First-principles data

MACE-MPA-0 (machine-learned potential) gives Sr2ZnSb2 (Ibam, orthorhombic) a formation energy of -0.84 eV per atom. rVV10 predicts that Ge6SnSe8 (R-3, rhombohedral) has a formation energy of -0.21 eV per atom. r2SCAN predicts that SrSnZnSb2 (Cmc21, orthorhombic) has a formation energy of -0.47 eV per atom. PET-MAD-S 1.6 (machine-learned potential) gives VW2Si6 (I4/mmm, tetragonal) a formation energy of -0.35 eV per atom.